DFT results

Q: What does DFT-r2SCAN give for ZnO (space group P63mc) doped with 1.2×10²¹ cm⁻³ Hf (2.78% of the Zn sublattice) (without spin-orbit coupling, periodic arrangement of neutral dopant atoms, undoped bulk r2SCAN cell dimensions) (remark: not checked against measurements)?
A: The Fermi level relative to the conduction band minimum of the undoped host at the same electron concentration with a jellium background is 1.691 eV.

Task: estimate the LAK on r²SCAN geometries result for β-phase Ga₂O₃ (C2/m) at a doping level of 3.2×10²¹ cm⁻³ (Cl substituting for 5.56% of the O atoms) (periodic array of neutral dopants, site beside 3 Ga (1 of them tetrahedral), at the undoped r2SCAN lattice, no spin-orbit coupling) (remark: not checked against measurements).
Answer: Fermi level position with respect to the conduction band edge (EF − Ec) 1.779 eV

Task: estimate the TASK on r²SCAN geometries result for P6_3mc ZnO with a substitutional Si_Zn concentration of 8.8×10²⁰ cm⁻³ (2.08% of Zn sites) (without spin-orbit coupling, periodic arrangement of neutral dopant atoms, undoped bulk r2SCAN cell dimensions) (remark: not checked against measurements).
Answer: Fermi level position above the conduction band edge of the undoped host in the rigid-band approximation (RBA) at the same electron count 1.400 eV and DOS(EF) of the pristine host under equivalent rigid-band electron doping 2.5e+21 per eV per cm³

Q: What does HSE06 on r²SCAN geometries give for β-Ga2O3 (C2/m) with Sn on 4.17% of the Ga sites (1.6×10²¹ cm⁻³) (periodic array of neutral dopants, site beside 6 O, at the undoped r2SCAN lattice, site symmetry m, no spin-orbit coupling) (remark: not checked against measurements)?
A: The Fermi level position above the conduction band edge of the undoped host in the rigid-band approximation (RBA) at the same electron count is 1.371 eV and the DOS(EF) of the pristine host under equivalent rigid-band electron doping is 2.2e+21 per eV per cm³.

Q: What does LAK on r²SCAN geometries give for crystalline InP (F-43m) containing 6.25 Te_P impurities per hundred P sites (1.2×10²¹ cm⁻³) (ordered neutral dopants, r2SCAN+rVV10 lattice parameters of the pristine host, spin-orbit coupling neglected) (remark: not checked against measurements; the sampled k-points may miss some valleys)?
A: The Fermi level relative to the conduction band minimum of the undoped host at the same electron concentration with a jellium background is 0.907 eV.

Q: What does LAK on r²SCAN geometries give for Ge-site-doped SiGe (F-43m) with 8.7×10²⁰ P atoms per cm³ (3.7% of that sublattice) (ordered alloy supercell, periodic charge-neutral doping, pristine r2SCAN lattice constants, SOC not included) (remark: not checked against measurements; the Fermi level is uncertain)?
A: The Fermi level position with respect to the conduction band edge (EF − Ec) is 0.239 eV.

Task: estimate the DFT-r2SCAN result for 3C-SiC (space group F-43m) doped with 1.5×10²¹ cm⁻³ N occupying 3.12% of the C sites (without spin-orbit coupling, periodic arrangement of neutral dopant atoms, undoped bulk r2SCAN cell dimensions) (remark: not checked against measurements).
Answer: Fermi level position with respect to the conduction band edge (EF − Ec) 0.626 eV

Q: What does r²SCAN on r²SCAN+rVV10 geometries give for 2H-stacked WS₂ (P63/mmc) in which bromine substitutes for 1.56% of the sulfur atoms (impurity density 5.7×10²⁰ cm⁻³) (bulk layered structure, periodically repeated neutral impurities, r2SCAN+rVV10 lattice of the pure host, spin-orbit coupling not included) (remark: not checked against measurements; the sampled k-points may miss some valleys)?
A: The Fermi level relative to the conduction band minimum of the undoped host at the same electron concentration with a jellium background is 0.135 eV.